Calculated properties

formula	symmetry	system	functional	remark	work function φ [eV]
Y$_{3}$CBi	P4/mbm, no. 127	(1 0 0) face, 10.3 Å film	HSE	-	2.84
Cu$_{2}$CaGe	P6$_{3}$/mmc, no. 194	(10$\bar{1}$0) face, 10.7 Å film	r2SCAN+SOC	-	3.24
TiVC	I41md	(110) surface, 8.5 Å film	r²SCAN	-	4.20
Bi$_{2}$Pd$_{5}$Sr	-	thin film exposing the (001) face, about 12 Å thick (on the ordered crystal's own axes), with Pb for the outermost Bi	SCAN+rVV10	-	4.21
PbYb	P4/mmm, no. 123	(1 1 0) face, 5.0 Å film	GGA-PBEsol	-	2.98
InRh$_{4}$Se$_{8}$	F$\bar{4}$3m, no. 216	(0 0 1) face, 15.8 Å film	GGA-PBEsol	-	5.19
AlAu$_{2}$Sc	Fm$\bar{3}$m, no. 225	(1 1 0) face, 4.6 Å film	HSE	-	4.04
2H-NbTe$_{2}$	-	isolated sheet, 1 layer	rev-vdW-DF2	-	5.18
RbIrTe2	R-3m	(11-20) surface, 6.2 Å film	GGA-PBEsol	-	3.29
Mg2ZnSi	Amm2	(010) surface, 7.8 Å film	WC	-	3.75
NbW$_{2}$TiO$_{8}$	Imm2, no. 44	(0 1 0) face, 3.4 Å film	r²SCAN	-	5.21
ordered W$_{0.6}$Mo$_{0.4}$Ge$_{0.4}$Si$_{1.6}$	C2/m, no. 12	(1 1 0) face, 7.8 Å film	r2SCAN+D3(BJ)+SOC	-	4.52
Bi2In2Sb2Te9	-	Mg substituting for Bi in a sheet, 1 in 4	GGA-PBEsol	doubtful	5.17
In$_{2}$AgAu$_{8}$	Immm, no. 71	(0 0 1) face, 11.8 Å film	GGA-PBEsol	-	4.68
ordered Ta$_{0.875}$Nb$_{0.125}$	I4/mmm, no. 139	(1 0 0) face, 9.3 Å film	r2SCAN+SOC	-	4.89
Al$_{2}$CuNiRu	I4mm, no. 107	(1 0 0) face, 8.9 Å film	r²SCAN	-	4.07